DFT results

## OH-terminated amorphous SiO2 (4.1 OH nm⁻²), etch step (*O)Si(OH)3 + HF(g) → *OH + SiF(OH)3(g) (HF breaking the last Si-O back bond; once the site has reacted with 2 H2O), initial d(Si-O) = 1.61, 1.61, 1.63, 1.65 Å at the reacting Si, 1.63 Å bond broken, cell area 1.45 nm²
transition-state theory on HSE06-D3(BJ)//r2SCAN+rVV10 with a CCSD(T) cluster correction results
remark: r2SCAN+rVV10 missed its lab check on barriers; one patch of a glass that a learned potential made; one site of one small amorphous model; the surface is metastable, as it has a lower form
log10 of the rate of crossing the barrier in s⁻¹ (from the gas at 1 Torr, per free site, 25 °C): -16.0
log10 of the rate of crossing the barrier in s⁻¹ (from the gas at 1 Torr, per free site, 250 °C): -8.3
log10 of the rate of crossing the barrier in s⁻¹ (from the gas at 1 Torr, per free site, 600 °C): -4.1
log10 of the rate constant of crossing the barrier in s⁻¹ (from the adsorbed state, 25 °C): -15.7
log10 of the rate constant of crossing the barrier in s⁻¹ (from the adsorbed state, 250 °C): -4.0
log10 of the rate constant of crossing the barrier in s⁻¹ (from the adsorbed state, 600 °C): 2.3

## single F-for-O substitution in an amorphous InGaZnO4 model obtained by cooling at 270 K ps⁻¹, O site, original bond lengths Ga–O 1.83 Å, Zn–O 2.02 Å, In–O 2.14 and 2.21 Å
HSE06 results
remark: a learned potential made the glass; not checked against measurements; one site in one model; includes a lasting rearrangement of the glass
transition level below conduction band (+1/-1): -0.61 eV

## reaction Ru(PhEt)(chd)* + O* → Ru(cyclo[C(CH2CH2)CHCHCHCHCH])(chd)* + OH* on Ru(10-15), PhEt: ethylbenzene, chd: 1,3-cyclohexadiene
r2SCAN+rVV10//rev-vdW-DF2 results
remark: this method puts whole depositions too far uphill; a bond is so stretched that an adsorbate may be little more than its pieces
reaction energy (each species adsorbed separately): 0.43 eV